Calculated properties

BH on Co(0001)
functional: rev-vdW-DF2
d_min(B–Co), adsorbate B to surface Co: 1.99 angstrom
d_B–H of the adsorbed species: 1.20 angstrom

BN adsorbed on Al/Co-terminated CoAl(110)
functional: rev-vdW-DF2
d_min(B–Co), adsorbate B to surface Co: 1.92 angstrom
d_min(B–Al), adsorbate B to surface Al: 2.19 angstrom
d_min(N–Al), adsorbate N to surface Al: 1.99 angstrom
d_min(N–Co), adsorbate N to surface Co: 2.02 angstrom
d_B–N of the adsorbed species: 1.38 angstrom

BO on the Co/Si-terminated (100) surface of CoSi
functional: rev-vdW-DF2
d_min(B–Co), adsorbate B to surface Co: 1.82 angstrom
d_min(B–Si), adsorbate B to surface Si: 2.17 angstrom
d_min(O–Si), adsorbate O to surface Si: 1.88 angstrom
d_B–O of the adsorbed species: 1.30 angstrom